compound & symmetry & case & observed & functional & result \\
\hline
Rh2O3(II)-type In2O3 & - & (100) plane strained biaxially by -1.5%, remaining dimensions unchanged & unstrained In2O3 (Ia-3): electron mass 0.3 m_e (density-of-states) & GGA-PBE & mean electron effective mass 0.14 m_e \\
lead zirconium titanium oxide Pb2ZrTiO6 & I4mm, #107 & - & - & GGA-PBE & volume 14.2 Å³/atom \\
Rb2SrPbBr6 & P21/c & -3.6% uniaxial strain along [100], other dimensions held & - & DFT-LDA & hole mass (harmonic mean over directions) 0.491 m_e \\
tin tungsten sulfide SnWS4 & P3m1, #156 & - & - & SCAN & density of states within about 0.2 eV of the Fermi level 0.215 states/eV per atom \\